First-principles data

Q: What does r²SCAN+rVV10 give for SnS2 (P-3m1) (1T polytype, in shear on (0001) along [1-100], other stresses relaxed) (remark: the indices depend on the axes' setting, which may be turned 180° about c from the usual one)?
A: The gap between the layers (at 0% shear strain) is 3.029 Å, the gap between the layers (at 1.4% shear strain) is 3.031 Å, the gap between the layers (at 3.5% shear strain) is 3.043 Å, the gap between the layers (at 5.2% shear strain) is 3.059 Å, the gap between the layers (at 6.1% shear strain) is 3.069 Å and the gap between the layers (at 7% shear strain) is 3.079 Å.